Computed values

We ran HSE06 on a Ba–W defect pair (Ba_Hf–W_Hf) in m-HfO2 (charge -1, spin 1/2, about C1 symmetry, nucleus: Ba with 8 O at 2.36 to 3.36 Å, part of the defect, 3.69 Å from the atom with the most spin) (remark: the isotropic part lacks core polarization) and found that its principal ¹³⁷Ba hyperfine value (smallest in size) is -1.65 MHz, its principal ¹³⁷Ba hyperfine value (middle in size) is -2.12 MHz and its principal ¹³⁷Ba hyperfine value (largest in size) is -4.43 MHz.